First-principles data

Calculations on In2BiSe [P4/mmm] with GAM (remark: without LO-TO splitting) yield a top optical phonon of 112 cm⁻¹.